Calculated properties

Nb3N2 [R-3c] by DFT (LDA) → V/N 12 Å³ per atom
ZnSc₂ZrN₄ [I-4] by vdW-DF3-opt1 → hole effective mass (harmonic mean over directions) 2.001 m_0
Hf3TiZr4N2 [Fmmm] by optB86b-vdW (remark: doubtful: it includes the strain energy of another functional's geometry) → ΔHf -0.8 eV per atom
MgCu₂SnSSe₃ [Cm] by MACE-MPA-0 (machine-learned potential) → ΔHf -0.5 eV per atom
trilithium tantalate (Li₃TaO₄) [C2/m], biaxial ε∥ = -2%, (001) plane by DFT-r2SCAN (remark: without LO-TO splitting) → highest Γ-point phonon frequency 761 cm^-1
Hf2Sn2Te3S5 [P1] by PET-OMat-S (machine-learned potential) (remark: doubtful: it includes the strain energy of another functional's geometry) → excess enthalpy over a mechanical mixture of C2/m HfSnS₄ and C2/m HfSnTe₄ 3.800 meV/atom
HfZrPtSe₆ [P3m1], biaxial ε∥ = -1%, (0001) plane by r2SCAN+rVV10 → V/N 24 Å³ per atom
Ni₂Co₃Pd [P-6m2], -1.5% biaxial (11-20) strain at constant perpendicular cell length by HISS (remark: doubtful: the cell isn't fully relaxed) → calculated band gap 0.0 eV
Ba₂CaTaSe₆ [C2/m] by DFT-PBEsol → V/N 28 Å³ per atom
Pd₆AgAu₃Sb₂ [Cm] by DFT-r2SCAN (remark: doubtful: it relaxed to a cell whose proportions differ from the given one's by over 8%) → ΘD (elastic) 181.6 K
NaBaLaWO₆ [F-43m] by DFT-PBEsol → calculated direct gap Eg,dir 2.528 eV
ordered Hf₀.₅Zr₀.₅S₁.₅Se₀.₅ [Pm], +2% strain along [001], no Poisson relaxation by PET-OMat-S+D3(BJ) (machine-learned potential) (remark: without LO-TO splitting) → highest Γ-point phonon frequency 314 cm^-1
ordered Mg₀.₂₅Cd₀.₅Zn₀.₂₅Se [Pm], P = 2 GPa by DFT-r2SCAN → V/N 26 Å³ per atom
Sr2RuZnO6 [C2/m] by DFT-PBEsol → lowest q = 0 optical phonon frequency ν_opt (minus sign if imaginary) 61.76 cm^-1
LaRu [Pm-3m] by DFT-r2SCAN → V/N 22 Å³ per atom
ordered AlP₀.₅Sb₀.₅ [P3m1] by DFT-PBEsol → lowest q = 0 optical phonon frequency ν_opt (minus sign if imaginary) 62.40 cm^-1, κl,avg (300 K) 27.18 W m-1 K-1, lattice thermal conductivity κ⊥ (normal to c) at 300 K 30.78 W m-1 K-1, lattice thermal conductivity κL along c at 300 K 19.98 W m-1 K-1, isotopically pure lattice thermal conductivity κ_pure at 300 K, averaged over x, y and z 27.61 W m-1 K-1